LaGdZr2O7 (Imma) by r²SCAN => energy above the convex hull 12 meV per atom, E_coh 7.34 eV per atom, D_calc 6.41 g/cm³
La12Co6Ag (Im-3) by r²SCAN => ħω_p 1.95 eV, v_F,rms 2.10 ×10⁵ m/s, ρλ 30.3 ×10⁻¹⁶ Ω m², spin polarization P of the electric current 2 %
Np2SnF11 (Ibam) by r²SCAN+U => computed band gap of the insulating spin channel 5.43 eV
CaScAuZn (P4mm) by r²SCAN => ΔE_f -0.58 eV per atom
Na2YPaS4 (P2/m) by r²SCAN => average QTAIM atomic volume of Na 9.3 Å³, average QTAIM atomic volume of Y 14.7 Å³, average QTAIM atomic volume of Pa 21.4 Å³, average QTAIM atomic volume of S 32.2 Å³
Y2Ir2O7 (Fd-3m) by HSE => computed band gap in one spin channel 3.73 eV
Ba2NiRhSn4 (Amm2) by r²SCAN => ħω_p (intraband, unscreened) 3.89 eV, minimum unscreened ħω_p over polarizations 2.86 eV, lowest plasmon energy ħω_pl 11.46 eV, solar absorptance of an opaque sample 50 %, daylight transmittance of a 10 nm film 35 %, width of the hyperbolic region 0.00 eV
Tl3CeU2Se6 (C2/m) by r²SCAN+rVV10 => density of states effective mass for electrons 11 m₀, effective conduction band density of states (300 K) 9.1e+20 cm^-3, energy separation to the next conduction band of the same spin 0.00 eV, m_h* 3.1 m₀, valence-band density-of-states effective mass 5.1 m₀, N_v at 300 K 2.9e+20 cm^-3
LiBa2CoH6 (P-3m1) by r²SCAN => ΔE_f -0.54 eV per atom
MgPt (Pm-3m) by r²SCAN => reflectivity for light of wavelength 450 nm 66 %, reflectivity for light of wavelength 550 nm 66 %, reflectivity for light of wavelength 633 nm 68 %, reflectivity for light of wavelength 650 nm 69 %
C3H7NO7Zn (P212121) by r²SCAN+rVV10 shifted to the HSE06 gap => index of refraction for a-polarized light (589 nm) 1.57, refractive index along the b axis at 589 nm 1.57, index of refraction for c-polarized light (589 nm) 1.53
La2Cu4ZnAl3 (P-4m2) by r²SCAN => atomic volume 18.6 Å³ per atom
InSbSe2 (R-3m) by r²SCAN+rVV10 => modulus of the antimony nuclear quadrupole coupling e²Qq/h 22.8 MHz, highest zero-field quadrupole resonance frequency of the Sb nuclei 6.84 MHz, V_zz at the Se nucleus 0.65 ×10²¹ V/m², EFG asymmetry parameter η at the Se site 0.00
ScB4 (P4/mbm) by r²SCAN (remark: metallic, and in good metals electrons carry most of the heat) => κ_e (Wiedemann–Franz, 300 K) 21 W m-1 K-1, K/μ 1.74, longitudinal sound velocity 10.2 km/s, transverse sound velocity 5.81 km/s, Debye-averaged speed of sound 6.46 km/s, Debye temperature 911 K, minimum phonon thermal conductivity 2.7 W m-1 K-1
MnRu4Al3 (P4/mmm) by r²SCAN => ħω_p 4.20 eV, v_F,rms 4.01 ×10⁵ m/s, ρλ 12.6 ×10⁻¹⁶ Ω m², smallest principal plasma frequency 4.10 eV, highest plasma frequency ω_p in any direction 4.24 eV, product of bulk resistivity and mean free path (ρ_0λ) along the optimal axis 12.0 ×10⁻¹⁶ Ω m²
Ca6CuZn5 (Cmmm) by r²SCAN => ρλ along the worst axis 15.3 ×10⁻¹⁶ Ω m²